Within r2SCAN with spin-orbit coupling, by independent particles and with the shift to HSE06's gap, at long wavelengths, Cs₃Sb₂Br₉ (caesium antimony bromide) (P3̄m1, trigonal) (gap: HSE06, wavelength: 589, thickness: 500) is found to have a zero-frequency IPA refractive index n(0) including spin–orbit interaction of 2.13 and a static birefringence Δn (IPA, with SOC) of 0.002.